First-principles data

r²SCAN+rVV10 predicts that the etch step F(g) → F (on the site's own Ge), with the surface's Ge-Si and Ge-F parted, and Si-F formed (the first reaction of F• near the Ge-Si back bond of (*Si)GeF3; once the site has reacted with 2 F2) on Si0.5Ge0.5(100)(2×1) with one F per dimer atom (at a site where one Ge atom starts bonded to F at 1.70, F at 1.75, F at 1.75, F at 2.28, Si at 2.37 Å, 1.22 nm² cell) (remark: one random arrangement of the alloy) has a length of the new Ge-F bond in the product of 1.70 Å.